clean molybdenum (110) surface, reaction MoOF4 → MoOF3* + F* at a full inhibitor layer of aniline (bound by aniline → C6H6N* + ½ H2; 2.6 per nm²), 1.54 nm² supercell | rev-vdW-DF2//r²SCAN+rVV10 (remark: not checked against measurements; the inhibitors move aside, over an unknown barrier; the top may be a constrained point on the way into the layer) | transition-state energy (relative to the separated reactants): -0.13 eV
Si(100)-(2×1) surface with one OH and one H per dimer and all OH groups aligned on one side of the row, reaction O-[C3H9Si]* + Ru(EtCp)2 → O-Ru(EtCp)* + [C3H9Si]EtCp (Ru(EtCp)2 = bis(ethylcyclopentadienyl)ruthenium) at a full inhibitor layer of (dimethylamino)trimethylsilane (bound by SiMe3(NMe2) + H* → SiC3H9* + C2H7N; 3.4 per nm²), less one molecule per cell,, 1.18 nm² supercell | r²SCAN+rVV10 (remark: not checked against measurements; from a constrained structure, not a true saddle) | transition-state energy (relative to the separated reactants): 4.04 eV | activation barrier (from the adsorbed state): 4.97 eV
a-Si3N4 with 4.3 NH2/nm² and 4.3 NH/nm², reaction N-H* + MoO2Cl2 → N-MoO2Cl* + HCl at a full inhibitor layer of CF3COOH (bound by CF3COOH + NH2* → C2O2F3* + NH3; 3.4 per nm²), less one molecule per cell,, 1.16 nm² supercell | r²SCAN+rVV10 (remark: not checked against measurements; its edge-sharing tetrahedra may be unusually reactive; one patch of a glass that a learned potential made; the slab has a lower form) | transition-state energy (relative to the separated reactants): 0.16 eV | activation barrier (from the adsorbed state): 1.14 eV | reaction energy (from the separated reactants to the adsorbed products): 0.15 eV | reaction energy (from the separated reactants to the separated products): 0.24 eV
methylated amorphous SiO2 (a model of SiOCH), with 2.8 Si-CH3 and 1.4 OH per nm², reaction [C4H10O3P]* + Ru(chd)(CO)3 → [C4H10O3P]Ru(chd)(CO)2* + CO (Ru(chd)(CO)3 = tricarbonyl(1,3-cyclohexadiene)ruthenium) at a full inhibitor layer of butylphosphonic acid (bound by BuPO3H2 + OH* → PC4H10O3* + H2O; 0.7 per nm²), 1.45 nm² cell | ωB97M-V//r²SCAN+rVV10 (remark: not checked against measurements; an unconfirmed saddle; one patch of a glass that a learned potential made; the slab may have a lower form) | transition-state energy (relative to the separated reactants): 1.75 eV | activation barrier (from the adsorbed state): 2.50 eV
TiN(111), with a full layer of O in the places of the next N, and H on one O in three, reaction O-H* + AlMe2(OiPr) → O-AlMe(OiPr)* + CH4 (AlMe2(OiPr) = isopropoxodimethylaluminium), 0.93 nm² cell | RPBE//r²SCAN+rVV10 (remark: r2SCAN+rVV10 missed its lab check on barriers) | transition-state energy (relative to the separated reactants): -0.29 eV
wurtzite-structure (B4) CoO(0001) with 5.7 bridging OH per nm², standing in for the native oxide of cobalt, reaction O-H* + Hf(NMe2)4 → O-Hf(NMe2)3* + HNMe2 (Hf(NMe2)4 = tetrakis(dimethylamido)hafnium) at a full inhibitor layer of acetylacetone (enol) (bound by Hacac + OH* → C5H7O2* + H2O; 2.8 per nm²), 1.40 nm² supercell | HSE06-D3(BJ)//r²SCAN+rVV10 (remark: not checked against measurements; from a constrained structure, not a true saddle; the true top may be higher) | transition-state energy (relative to the separated reactants): 1.05 eV | activation barrier (from the adsorbed state): 1.76 eV
a-HfO2 (6.7 OH/nm²), reaction O-H* + HfCp2Me2 → O-Hf(C5H5)Me2* + CpH (HfCp2Me2 = bis(cyclopentadienyl)dimethylhafnium) at a full inhibitor layer of acetylacetone (enol) (bound by Hacac + OH* → C5H7O2* + H2O; 3.3 per nm²), less one molecule per cell,, 1.19 nm² supercell | HSE06-D3(BJ)//r²SCAN+rVV10 (remark: not checked against measurements; from a constrained structure, not a true saddle; one patch of a glass that a learned potential made) | transition-state energy (relative to the separated reactants): 3.52 eV | activation barrier (from the adsorbed state): 4.21 eV | shift of the transition-state energy by the inhibitor (inhibited less uninhibited surface, each at its best site): 3.66 eV
clean ruthenium (0001) surface, reaction Ru(EtCp)(NC4H4) → Ru(EtCp)* + NC4H4* (Ru(EtCp)(NC4H4) = (ethylcyclopentadienyl)(pyrrolyl)ruthenium) at a full inhibitor layer of acetic acid (bound by AcOH → C2H3O2* + ½ H2; 7.6 per nm²), 1.57 nm² supercell | rev-vdW-DF2//r²SCAN+rVV10 (remark: not checked against measurements; a structure isn't fully relaxed; a surface atom is drawn up, over an unknown barrier; from a constrained structure, not a true saddle; its electronic state is in doubt; the inhibitors move aside, over an unknown barrier) | transition-state energy (relative to the separated reactants): 7.67 eV | activation barrier (from the adsorbed state): 8.13 eV | shift of the transition-state energy by the inhibitor (inhibited less uninhibited surface, each at its best site): 10.84 eV
AlN(0001) surface terminated by NH2 on three quarters of the top Al and by NH3 on the remaining quarter, reaction Ru(acac)2(CO)2 → Ru(acac)2(CO)* + CO (Ru(acac)2(CO)2 = bis(acetylacetonato)dicarbonylruthenium), 1.00 nm² supercell | ωB97M-V//r²SCAN+rVV10 (remark: r2SCAN+rVV10 missed its lab check on barriers; the polar slab has an unscreened field) | transition-state energy (relative to the separated reactants): 0.83 eV
amorphous SiN:H containing 20 at.% hydrogen (modeled as Si44N62H26), reaction Si-H + HBr → Si-Br + H2 of one molecule with one Si-H bond, one typical 1.48 Å Si–H bond, bonded neighbours: 2 H and 2 N for the target Si, 1 Si for the outgoing H | r²SCAN+rVV10 (remark: barely checked against measurements; the glass is a bond-switching model; other bonds change too; probably about 0.2 eV too low, to judge by coupled cluster on molecules) | transition-state energy (relative to the free gas and the empty glass): 1.86 eV | activation barrier (from the molecule's lowest state beside the bond): 0.13 eV
hydrogenated amorphous silicon carbon nitride (SiCN:H) with 39 at.% H (model composition Si36N22C28H54), reaction Si-H + H2S → Si-SH + H2 of one molecule with one Si-H bond, at one 1.49 Å bond picked as typical, with the attacked Si bonded to H at 1.49, N at 1.73, N at 1.78 and C at 1.95 Å, and the leaving H to 1 Si | PBE0-D3(BJ) on r²SCAN+rVV10 geometries (remark: barely checked against measurements; the glass is a bond-switching model; probably about 0.2 eV too low, to judge by coupled cluster on molecules) | transition-state energy (relative to the free gas and the empty glass): 1.75 eV | activation barrier (from the molecule's lowest state beside the bond): 2.26 eV
a-Ta2O5 (4.7 OH/nm²), reaction Ru(tmm)(CO)3 → Ru(tmm)(CO)2* + CO (Ru(tmm)(CO)3 = tricarbonyl(trimethylenemethane)ruthenium) at a full inhibitor layer of bis(dimethylamino)dimethylsilane (bound by SiMe2(NMe2)2 + H* → SiC4H12N* + C2H7N; 3.1 per nm²), less one molecule per cell,, 1.27 nm² supercell | optB88-vdW//r²SCAN+rVV10 (remark: not checked against measurements; one patch of a glass that a learned potential made; other bonds change too; the slab has a lower form) | transition-state energy (relative to the separated reactants): 1.02 eV | activation barrier (from the adsorbed state): 1.71 eV | shift of the transition-state energy by the inhibitor (inhibited less uninhibited surface, each at its best site): 0.47 eV | reaction energy (from the separated reactants to the adsorbed products): 0.69 eV | reaction energy (from the separated reactants to the separated products): 0.92 eV
a-Al2O3 (7.2 OH/nm²), reaction MoF6 → MoF5* + F* at a full inhibitor layer of ethanol (bound by EtOH + OH* → C2H5O* + H2O; 5.4 per nm²), 1.11 nm² supercell | optB88-vdW//r²SCAN+rVV10 (remark: not checked against measurements; one patch of a glass that a learned potential made; the slab has a lower form) | transition-state energy (relative to the separated reactants): 0.25 eV | activation barrier (from the adsorbed state): 0.86 eV | shift of the transition-state energy by the inhibitor (inhibited less uninhibited surface, each at its best site): 1.88 eV | reaction energy (from the separated reactants to the adsorbed products): -0.16 eV
Cu native-oxide surrogate, Cu2O(100) with 5.6 bridging OH per square nanometer, reaction [C4H9O3P]H* + Hf(NMe2)4 → [C4H9O3P]Hf(NMe2)3* + HNMe2 (Hf(NMe2)4 = tetrakis(dimethylamido)hafnium) at a full inhibitor layer of butylphosphonic acid (bound by BuPO3H2 + OH* → PC4H10O3* + H2O; 5.6 per nm²), less one molecule per cell,, 1.43 nm² supercell | HSE06-D3(BJ)//r²SCAN+rVV10 (remark: not checked against measurements; a higher saddle may lie on the way; a surface atom is drawn up, over an unknown barrier; includes a rearrangement of the surface; the reference layer relaxed to a lower form; the top may be a constrained point on the way into the layer) | transition-state energy (relative to the separated reactants): 2.20 eV
clean tungsten (110) surface, reaction HfCp2Cl2 → C10H9Cl2Hf* + H* (by C-H scission; HfCp2Cl2 = dichlorobis(cyclopentadienyl)hafnium) at a full inhibitor layer of bis(dimethylamino)dimethylsilane (bound by SiMe2(NMe2)2 → SiC4H12N* + C2H6N*; 1.3 per nm²), 1.48 nm² supercell | rev-vdW-DF2//r²SCAN+rVV10 (remark: not checked against measurements; the inhibitors move aside, over an unknown barrier) | transition-state energy (relative to the separated reactants): 1.17 eV | activation barrier (from the adsorbed state): 1.50 eV | shift of the transition-state energy by the inhibitor (inhibited less uninhibited surface, each at its best site): 3.04 eV | reaction energy (from the separated reactants to the adsorbed products): 0.19 eV
hydrogenated a-SiC containing 42 atom % H (Si40C44H60 supercell), reaction Si-H + NH3 → Si-NH2 + H2 of one molecule with one Si-H bond, at one 1.49 Å bond picked as typical, with the attacked Si bonded to 1 H, 2 C and 1 Si, and the leaving H to 1 Si | r²SCAN+rVV10 (remark: barely checked against measurements; the glass is a bond-switching model; probably about 0.2 eV too low, to judge by coupled cluster on molecules) | transition-state energy (relative to the free gas and the empty glass): 1.85 eV | activation barrier (from the molecule's lowest state beside the bond): 1.99 eV